Computed values

compound  system  theory  remark  result
Ru(PF3)5(ads) → Ru(PF3)4(ads) + PF3(ads) on H-covered Ru(0001), initial H coverage 7.5 atoms nm⁻²  slab cell with a surface area of 1.59 nm²  rev-vdW-DF2  this method missed its lab check on clean surfaces' barriers; the barrier may be too high, as the path starts above the reactants' lowest state; no saddle was found on the path  energy of the highest point on the proposed path relative to the adsorbed reactant 1.15 eV; Ea,app along the proposed path (gas-phase reactant as reference) 0.57 eV
oxygen loss from adsorbed O3 (O3* → O2* + O*) on the Rh(211) slab carrying 1.7 preadsorbed C5H4Me groups per nm²  slab cell with a surface area of 1.78 nm²  r2SCAN+rVV10//rev-vdW-DF2  the same calculation in rev-vdW-DF2 missed its lab check on clean surfaces' barriers; an adsorbed state may be short-lived; it may split as it lands; the layer has a lower arrangement that the search missed; no saddle was found on the path; the slab's lower magnetic state isn't used  energy of the highest point on the proposed path relative to the adsorbed reactant 0.05 eV
reaction Al(C2H5)2(dmap)* → Al(C2H5)2* + dmap* on Al-terminated θ-CuAl2(001)  dmap: 1-dimethylamino-2-propoxide  rev-vdW-DF2  this method missed its lab check; no saddle, and the path may rise further  energy of the highest point on the proposed path relative to the adsorbed reactant 0.65 eV; Ea,app along the proposed path (gas-phase reactant as reference) -1.15 eV
reaction Ni(acac)2* → Ni(acac)* + acac* on Ni/Si-terminated NiSi(111) precovered with 3.9 I per nm²  1.54 nm² cell, acac: acetylacetonate  RPBE//rev-vdW-DF2  no saddle, and the path may rise further; DFT didn't follow the whole path; the reactant is unbound in this method, so this means little  energy of the highest point on the proposed path relative to the adsorbed reactant 0.16 eV
the reaction Si3H8* → SiH3SiH2SiH2* + H* on Si-terminated NbSi2(10-12) precovered with 5.2 I per nm²  1.53 nm² cell  optB88-vdW//rev-vdW-DF2  the same calculation in rev-vdW-DF2 missed its lab check on clean surfaces' barriers; an adsorbed state may be short-lived; the surface itself rearranges; the layer rearranges into a higher form than its reference, and a lower one may exist; no saddle, as the path falls straight to the products  energy of the highest point on the proposed path relative to the adsorbed reactant 0.23 eV
ligand-loss step in which adsorbed Al(N(CH3)2)(EtCp) sheds its EtCp ring, which stays adsorbed, leaving Al(N(CH3)2)*, on the RuAl(110) surface terminated by both Al and Ru  -  optB88-vdW//rev-vdW-DF2  the same calculation in rev-vdW-DF2 missed its lab check; an adsorbate's ring lies on the surface, and has nearly left its metal; the barrier may be far too high, as the top wasn't joined to the reactant; no saddle, as the path falls straight to the products  energy of the highest point on the proposed path relative to the adsorbed reactant 0.29 eV
SiHOC(CF3)(CHC(CF3)(O))(ads) → SiOC(CF3)(CHC(CF3)(O))(ads) + H(ads) on Ir(100)  -  optB88-vdW//rev-vdW-DF2  the same calculation in rev-vdW-DF2 missed its lab check; the barrier may be far too high, as the top wasn't joined to the reactant; no saddle, as the path falls straight to the products  energy of the highest point on the proposed path relative to the adsorbed reactant 0.85 eV
AlCl3* → AlCl2* + Cl* on Al3Ta(110), Al-terminated, 8.6 CH3 nm⁻² precoverage  slab cell with a surface area of 1.4 nm²  r2SCAN+rVV10//rev-vdW-DF2  the same calculation in rev-vdW-DF2 missed its lab check on clean surfaces' barriers; an adsorbed state may be short-lived; the layer has a lower arrangement that the search missed; no saddle was found on the path  energy of the highest point on the proposed path relative to the adsorbed reactant 1.58 eV
PF_ads → F_ads + P_ads on NiAl(100), Al-terminated  -  rev-vdW-DF2  this method missed its lab check; no saddle, as the path falls straight to the products  energy of the highest point on the proposed path relative to the adsorbed reactant 0.15 eV
surface dissociation step SiClI* + * → SiI* + Cl* on Si/Ti-terminated Ti5Si3(0001)  -  optB88-vdW//rev-vdW-DF2  the same calculation in rev-vdW-DF2 missed its lab check; the program warned about an electronic state; no saddle, and the path may rise further  energy of the highest point on the proposed path relative to the adsorbed reactant 0.22 eV
reaction AlH3(N(CH3)3)* → AlH2(N(CH3)3)* + H* on Al-terminated γ-TiAl(110) precovered with 8.8 Cl per nm²  slab cell with a surface area of 1.37 nm²  optB88-vdW//rev-vdW-DF2  the same calculation in rev-vdW-DF2 missed its lab check on clean surfaces' barriers; the surface itself rearranges; the layer rearranges into a lower form than its reference; an adsorbed state may be short-lived; it may split as it lands; the layer has a lower arrangement that the search missed; counts from the reactant's rearranged layer; the search may have missed a lower arrangement of the layer; may include a further rebuilding of the surface; the layer is metastable; no saddle, as the path falls straight to the products  energy of the highest point on the proposed path relative to the adsorbed reactant 0.36 eV
dissociation of adsorbed Al(C2H5)I into Al(C2H5)* and I* on Al-terminated ZrAl3(110) (D0₂₃ structure)  -  optB88-vdW//rev-vdW-DF2  the same calculation in rev-vdW-DF2 missed its lab check; no saddle was found on the path  energy of the highest point on the proposed path relative to the adsorbed reactant 0.00 eV
reaction SiH3N(CH3)2* → N(CH3)2* + SiH3* on Si-terminated C54-TiSi2(111) precovered with 3.7 N(CH3)2 per nm²  slab cell with a surface area of 1.36 nm²  rev-vdW-DF2  this method missed its lab check on clean surfaces' barriers; an adsorbed state may be short-lived; it may split as it lands; the layer rearranges into a higher form than its reference, and a lower one may exist; the barrier may be far too high, as the top wasn't joined to the reactant; no saddle, as the path falls straight to the products  energy of the highest point on the proposed path relative to the adsorbed reactant 1.11 eV
surface reaction Co(CO)3(NO)(a) → Co(CO)2(NO)(a) + CO(a) on Si-terminated CoSi2(111) with Co preadsorbed at 5.4 atoms nm⁻²  slab cell with a surface area of 1.12 nm²  rev-vdW-DF2  this method missed its lab check on clean surfaces' barriers; an adsorbed state may be short-lived; it may split as it lands; no saddle was found on the path  energy of the highest point on the proposed path relative to the adsorbed reactant 0.04 eV
surface step CHCCHCC(ads) → CHCC(ads) + CHC(ads) on Al/Co-terminated CoAl(110) with a preadsorbed O coverage of 6.6 nm⁻²  slab cell with a surface area of 0.91 nm²  r2SCAN+rVV10//rev-vdW-DF2  the same calculation in rev-vdW-DF2 missed its lab check on clean surfaces' barriers; the layer rearranges into a higher form than its reference, and a lower one may exist; the energy of spin polarization is rev-vdW-DF2's; the barrier may be far too high, as the top wasn't joined to the reactant; no saddle, as the path falls straight to the products; the slab's lower magnetic state isn't used  energy of the highest point on the proposed path relative to the adsorbed reactant 1.55 eV
MoF5* → MoF4* + F* step on Si-terminated t-MoSi2(112) at a N(CH3)2 precoverage of 3.2 nm⁻²  slab cell with a surface area of 1.24 nm²  RPBE//rev-vdW-DF2  an adsorbed state may be short-lived; it may split as it lands; no saddle, as the path falls straight to the products; further bonds break past the saddle  energy of the highest point on the proposed path relative to the adsorbed reactant 0.37 eV